Calculated properties

atomic O adsorbed on TiN(111), with a full layer of NH in the places of the next N, coverage of 1.08 × 10¹⁴ cm⁻² | vdW-DF2 (remark: not checked against measurements; an idealized termination; a bond of the surface opens) | ΔE_ads (negative means binding): -5.72 eV | energy of adsorption from half an isolated O2 molecule: -3.02 eV
1,2,4-triazole adsorbed on hydroxylated α-Al2O3(0001), with 15.3 bridging OH per nm², coverage 0.73 per nm², intact | RPBE-D3//r²SCAN+rVV10 (remark: not checked against measurements) | ΔE_ads (negative means binding): -0.82 eV
SiClF3 adsorbed on the Si-terminated TaSi2(10-12) surface | r²SCAN+rVV10//rev-vdW-DF2 (remark: the same calculation in rev-vdW-DF2 missed its lab check) | binding energy to the surface (negative if bound): -0.31 eV | formation energy ΔEf with respect to gaseous HF, SiH4, HCl and H2: -5.29 eV
Hf(OiPr)4 adsorbed on amorphous SiO2 with 4.1 OH per nm², non-dissociative adsorption, θ = 0.34 nm⁻² | rev-vdW-DF2//r²SCAN+rVV10 (remark: the same calculation in r2SCAN+rVV10 missed its lab check; one small patch, and a learned potential made the glass; counts from the monomer, though the vapour can be largely dimers; the surface is metastable, as it has a lower form; at best metastable, as a reacted form is lower in r2SCAN+rVV10) | ΔE_ads (negative means binding): -1.44 eV
CH3NCH2 adsorbed on Hf/N-terminated HfN(100) | optB88-vdW//rev-vdW-DF2 (remark: the same calculation in rev-vdW-DF2 missed its lab check; the program warned about an electronic state) | binding energy to the surface (negative if bound): -2.15 eV | E_f [CH4(g)/NH3(g)/H2(g) reference]: 0.90 eV
H2O/bixbyite-In2O3(111) (clean surface), non-dissociative adsorption, θ = 0.56 nm⁻² | RPBE-D3//r²SCAN+rVV10 | ΔE_ads (negative means binding): -0.68 eV
acetylacetone (enol) adsorbed on Si(111), with one CH3 on each top Si atom, non-dissociative adsorption, θ = 0.87 nm⁻² | HSE06-D3//r²SCAN+rVV10 (remark: not checked against measurements) | ΔE_ads (negative means binding): -0.41 eV
OH precursor or reactant on a fluorinated monoclinic HfO2(-111) surface with 18.3 fluorine atoms per nm², non-dissociative adsorption, θ = 0.76 nm⁻² | ωB97M-V//r²SCAN+rVV10 (remark: not checked against measurements; the surface is metastable, as it has a lower form; a bond of the surface opens) | ΔE_ads (negative means binding): -0.61 eV